First-principles data

formula	symmetry	functional	computed band gap [eV]
Ag3TaO4	C2/c	HSE06	1.9
CdCa2Cs3Br9	P-3m1, no. 164	HSE06	4.6
GaPt6Ca2B	R-3m, no. 166	r2SCAN	0.0
ZrZnPN	R-3m	r2SCAN	0.2
AlGaRu2	P4/mmm, no. 123	r2SCAN	0.0
C3H5ClN4O4	P21/c, no. 14	HSE06	3.3
CdYbBaSb2	Cmc21, no. 36	HSE06	0.4
C15H12ClN5O	P21, no. 4	HSE06	3.8
RhTl2Rb2O6	C2/m, no. 12	r2SCAN	0.0
MnTeS	F-43m, no. 216	HSE06	0.4
C7H7Cl2N	P21/c, no. 14	r²SCAN+rVV10	4.0
GaNiCoFe	F-43m, no. 216	r2SCAN	0.0
ScFeSr2O5	Cmc21, no. 36	HSE06	4.2
BiSr2Tl3O8	R3m, no. 160	HSE06	2.4
Ba2Cu4USe6	P21/c	HSE06	1.9
AcAuSi	P63/mmc	HSE06	0.0
BiGa2As	R3m, no. 160	r²SCAN+rVV10	0.0
Sn3ScCa4	I4/mcm, no. 140	r2SCAN	0.0
Ba4Sb2O	P21/m, no. 11	HSE06	1.4
Pt6CrV	P4/mmm, no. 123	r2SCAN	0.0
NbLa3O4Se2F2	Pnma, no. 62	HSE06	2.7
Ga2Cu9Ge	P4/mmm, no. 123	r2SCAN	0.0
CrMn3P6Te2O24	P1, no. 1	HSE06	2.6
PaAcSr2N4	P2/m, no. 10	HSE06	1.5